monoclinic HfO2 (space group P2_1/c), interstitial Li atom (Li(i)), net magnetization 0 μB (q = +1), 1 μB (q = 0); HSE06 hybrid DFT (remark: one charge is never the lowest (negative U); the host also self-traps holes; such energies were too low in their lab check); photon energy of vertical emission on hole capture at charge 0, if radiative 4.44 eV